Simulation summary

Q: What does optB88-vdW//rev-vdW-DF2 give for the reaction NH3* → NH2* + H* on Mo(110) precovered with 1.7 C6H6 per nm² (1.75 nm² cell) (remark: the same calculation in rev-vdW-DF2 missed its lab check on clean surfaces' barriers; any barrier to entering the layer is left out)?
A: The Ea,app (from the gas-phase reactant) is -0.15 eV.